Simulation summary

We ran DFT (r2SCAN) on TlMoF6 [C2/m] and found that its V/N is 16.6 Å3/atom.